Calculated properties

Q: What does r²SCAN+rVV10 give for the reaction O-GaEt2* + N2O → O-GaEt(OEt)* + N2 (oxidant's insertion; following O-H* + GaEt3 → O-GaEt2* + C2H6; the grafted Ga is bonded to one O and one OH of the surface) on low-cristobalite SiO₂(101) carrying 4.9 single (Q³) SiOH groups per 100 Å² (simulation cell of area 1.63 nm²)?
A: The saddle-point distance R(Ga···O) of the bond formed in the reaction is 1.91 Å, the saddle-point distance R(C···O) of the bond formed in the reaction is 2.35 Å, the saddle-point distance R(Ga···C) of the bond broken in the reaction is 2.10 Å, the saddle-point distance R(O···N) of the bond broken in the reaction is 1.55 Å and the saddle-point imaginary-mode frequency (lower bound) is 673 cm⁻¹.